First-principles data

W2MoCrN4 in Cm, (010) surface, 5.7 Å film | GGA-PBE (remark: doubtful: it includes the strain energy of another functional's geometry) | specific surface energy: 2.13 J/m^2